Formula & Space group & System & Functional & Result \\
\hline
YSH & P-6m2 & -0.8% biaxial strain in the (11-20) plane & AM05 & E_strained − E_unstrained 1.355 meV per atom; direction-averaged in-plane stress σip (positive for tension) -1.847 GPa \\
AgCNS & R3m, rhombohedral & +0.5% uniaxial strain along [1-100] & r2SCAN meta-GGA & E_strained − E_unstrained 0.014 meV per atom; σ_uniaxial (tensile > 0) 0.039 GPa \\